DFT results

When AlCuP4Sn2 in I-4 (gap: HSE06, wavelength: 589, thickness: 100) is calculated with r2SCAN with independent particles and HSE06's gap, the spread of the onset of absorption between polarisations is 0.09 eV, the absorption coefficient at 589 nm is 6.10 per μm, the limiting solar efficiency of a film 100 nm thick is 19.5 % and the electronic permittivity by independent particles is 10.99.

When Cd3Cl6S8Ti4 in C2/m is calculated with r2SCAN+D4 with independent particles and HSE06's gap, the spread of the onset of absorption between polarisations is 0.04 eV.

We ran r2SCAN with independent particles and HSE06's gap on AsBeLi in P4/nmm (gap: HSE06, wavelength: 589, thickness: 500) and found that its spread of the onset of absorption between polarisations is 0.31 eV, its absorption coefficient at 589 nm is 0.06 per μm, its limiting solar efficiency of a film 500 nm thick is 5.7 % and its electronic permittivity by independent particles is 8.43.

We ran r2SCAN with independent particles and HSE06's gap on BaCaNb4O8 in P2_1/m (gap: HSE06, wavelength: 589, thickness: 500) and found that its spread of the onset of absorption between polarisations is 0.23 eV, its absorption coefficient at 589 nm is 7.60 per μm, its limiting solar efficiency of a film 500 nm thick is 26.2 % and its electronic permittivity by independent particles is 7.65.

When thorium germanate in I4_1/a is calculated with an independent-particle absorption spectrum (r2SCAN, shifted to HSE06's gap), the spread of the onset of absorption between polarisations is 0.06 eV, the absorption coefficient at 589 nm is 0.00 per μm, the birefringence at 589 nm is 0.000 and the theoretical height of the onset of absorption above the band gap is 0.06 eV.

We ran r2SCAN+rVV10 with independent particles and HSE06's gap on Ge2P2Se6 in Pc (gap: HSE06, wavelength: 589, thickness: 500) and found that its spread of the onset of absorption between polarisations is 0.12 eV, its absorption coefficient at 589 nm is 0.00 per μm, its limiting solar efficiency of a film 500 nm thick is 13.7 % and its electronic permittivity by independent particles is 8.56.

We ran r2SCAN with independent particles and G0W0's gap on SnMoO3F2 in P1 (gap: G0W0, wavelength: 589, thickness: 500) and found that its spread of the onset of absorption between polarisations is 0.23 eV, its absorption coefficient at 589 nm is 0.00 per μm, its limiting solar efficiency of a film 500 nm thick is 0.0 %, its electronic permittivity by independent particles is 3.92 and its Abbe number is 24.0.

We ran r2SCAN with independent particles and r2SCAN's gap on Mn7CuSi13 in Cc (gap: own, wavelength: 2000, thickness: 500) and found that its spread of the onset of absorption between polarisations is 0.04 eV, its absorption coefficient at 2000 nm is 0.00 per μm, its limiting solar efficiency of a film 500 nm thick is 14.9 % and its electronic permittivity by independent particles is 25.59.

We ran r2SCAN+rVV10 with independent particles and G0W0's gap on Cl6MgTe in R3 (gap: G0W0, wavelength: 226, thickness: 500) and found that its spread of the onset of absorption between polarisations is 0.00 eV, its absorption coefficient at 226 nm is 133.01 per μm, its limiting solar efficiency of a film 500 nm thick is 0.0 %, its electronic permittivity by independent particles is 3.94 and its Abbe number is 21.2.

We ran r2SCAN with independent particles and HSE06's gap on Rb6W2MoO12 in C2/m (gap: HSE06, wavelength: 500, thickness: 500) and found that its spread of the onset of absorption between polarisations is 0.01 eV, its absorption coefficient at 500 nm is 0.00 per μm, its electronic permittivity by independent particles is 2.91 and its Abbe number is 42.0.

We ran an independent-particle absorption spectrum (r2SCAN, shifted to HSE06's gap) on aluminum orthoborate in R-3c and found that its spread of the onset of absorption between polarisations is 0.67 eV, its absorption coefficient at 589 nm is 0.00 per μm, its birefringence at 589 nm is 0.023 and its theoretical height of the onset of absorption above the band gap is 0.05 eV.

When mercuric chloride in Pnma is calculated with r2SCAN with independent particles and HSE06's gap, the spread of the onset of absorption between polarisations is 0.31 eV.

We ran r2SCAN+D4 with independent particles and HSE06's gap on WO2Cl2 in Cc and found that its spread of the onset of absorption between polarisations is 0.21 eV.

When Na2Ni3S4 in Fmmm (gap: HSE06, wavelength: 589, thickness: 500) is calculated with r2SCAN with independent particles and HSE06's gap, the spread of the onset of absorption between polarisations is 0.19 eV, the absorption coefficient at 589 nm is 0.08 per μm, the limiting solar efficiency of a film 500 nm thick is 14.0 % and the electronic permittivity by independent particles is 7.12.

We ran r2SCAN+rVV10 with independent particles and G0W0's gap on TeBr2Cl2 in P2/c (gap: G0W0, wavelength: 589, thickness: 500) and found that its spread of the onset of absorption between polarisations is 0.36 eV, its absorption coefficient at 589 nm is 0.00 per μm, its electronic permittivity by independent particles is 4.79 and its Abbe number is 13.3.

We ran r2SCAN with independent particles and HSE06's gap on S2SeSn3 in P2_1/c (gap: HSE06, wavelength: 1550, thickness: 500) and found that its spread of the onset of absorption between polarisations is 0.20 eV, its absorption coefficient at 1550 nm is 0.00 per μm, its limiting solar efficiency of a film 500 nm thick is 23.0 % and its electronic permittivity by independent particles is 11.61.

When rock salt barium oxide in Fm-3m (gap: HSE06, wavelength: 589, thickness: 500) is calculated with r2SCAN+rVV10 with independent particles and HSE06's gap, the spread of the onset of absorption between polarisations is 0.00 eV, the absorption coefficient at 589 nm is 0.00 per μm, the electronic permittivity by independent particles is 3.71 and the Abbe number is 26.4. Experiment gives it an electronic permittivity of 4 (298 K).

When tungsten ditelluride in P-6m2 is calculated with r2SCAN+D4 with independent particles and HSE06's gap, the spread of the onset of absorption between polarisations is 0.86 eV.

When Br2NbSe2 in P-1 is calculated with r2SCAN with independent particles and HSE06's gap, the spread of the onset of absorption between polarisations is 0.21 eV.

When As2LuP3 in P2_1/m (gap: G0W0, wavelength: 1064, thickness: 500) is calculated with r2SCAN with independent particles and G0W0's gap, the spread of the onset of absorption between polarisations is 0.39 eV, the limiting solar efficiency of a film 500 nm thick is 12.5 % and the electronic permittivity by independent particles is 12.52.

We ran r2SCAN with independent particles and G0W0's gap on NaTa(BO3)2 in R-3 (gap: G0W0, wavelength: 589, thickness: 500) and found that its spread of the onset of absorption between polarisations is 0.00 eV, its absorption coefficient at 589 nm is 0.00 per μm, its electronic permittivity by independent particles is 3.04 and its Abbe number is 52.9.

We ran r2SCAN with independent particles and HSE06's gap on Ba2GeMg3Sb2 in P6_3/mmc (gap: HSE06, wavelength: 589, thickness: 50) and found that its spread of the onset of absorption between polarisations is 0.08 eV, its absorption coefficient at 589 nm is 27.24 per μm, its limiting solar efficiency of a film 50 nm thick is 13.6 % and its electronic permittivity by independent particles is 11.61.

We ran r2SCAN with independent particles and HSE06's gap on F12Hg3K2Sn2 in C2/m (gap: HSE06, wavelength: 589, thickness: 500) and found that its spread of the onset of absorption between polarisations is 1.30 eV, its absorption coefficient at 589 nm is 0.00 per μm and its electronic permittivity by independent particles is 3.20.

We ran r2SCAN+rVV10 with independent particles and HSE06's gap on CN2Pb3S2 in C2/m (gap: HSE06, wavelength: 589, thickness: 500) and found that its spread of the onset of absorption between polarisations is 0.22 eV, its absorption coefficient at 589 nm is 0.00 per μm, its limiting solar efficiency of a film 500 nm thick is 12.9 % and its electronic permittivity by independent particles is 8.47.

When Cl5Cs2S in P4/mmm (gap: G0W0, wavelength: 589, thickness: 500) is calculated with r2SCAN+rVV10 with independent particles and G0W0's gap, the spread of the onset of absorption between polarisations is 0.34 eV, the absorption coefficient at 589 nm is 0.00 per μm, the limiting solar efficiency of a film 500 nm thick is 7.7 % and the electronic permittivity by independent particles is 4.19.

When Sc2Se4Zn in Pnma (gap: G0W0, wavelength: 589, thickness: 500) is calculated with r2SCAN with independent particles and G0W0's gap, the spread of the onset of absorption between polarisations is 0.35 eV, the absorption coefficient at 589 nm is 0.00 per μm, the limiting solar efficiency of a film 500 nm thick is 5.9 % and the electronic permittivity by independent particles is 6.90.

When Ge2N3Na in Imm2 (gap: HSE06, wavelength: 589, thickness: 500) is calculated with r2SCAN with independent particles and HSE06's gap, the spread of the onset of absorption between polarisations is 1.41 eV, the absorption coefficient at 589 nm is 0.00 per μm, the limiting solar efficiency of a film 500 nm thick is 5.6 % and the electronic permittivity by independent particles is 4.49.

We ran r2SCAN+D4 with independent particles and HSE06's gap on antimony sulfochloride in Pm and found that its spread of the onset of absorption between polarisations is 0.62 eV.

We ran r2SCAN with independent particles and HSE06's gap on F6InLu in Fm-3m (gap: HSE06, wavelength: 300, thickness: 500) and found that its spread of the onset of absorption between polarisations is 0.00 eV, its absorption coefficient at 300 nm is 0.00 per μm, its electronic permittivity by independent particles is 1.90 and its Abbe number is 99.8.

When AgAuCs3I5 in Cc (gap: HSE06, wavelength: 1550, thickness: 500) is calculated with r2SCAN+rVV10 with independent particles and HSE06's gap, the spread of the onset of absorption between polarisations is 0.18 eV, the absorption coefficient at 1550 nm is 0.00 per μm, the limiting solar efficiency of a film 500 nm thick is 2.5 %, the electronic permittivity by independent particles is 3.97 and the Abbe number is 16.2.

We ran r2SCAN with independent particles and HSE06's gap on BrSeSr in P2_1/c and found that its spread of the onset of absorption between polarisations is 1.87 eV.

When ThTe2Br2 in P-1 is calculated with r2SCAN+D4 with independent particles and HSE06's gap, the spread of the onset of absorption between polarisations is 0.92 eV.